First-principles data

## NdAuSb2 (P4/nmm)
r2SCAN results
near-Fermi-level density of states (DOS, window half-width ≈ 0.2 eV): 1.377 states/eV per atom
spin polarization P close to the Fermi level: 71.89 %
maximum local spin moment: 2.950 μB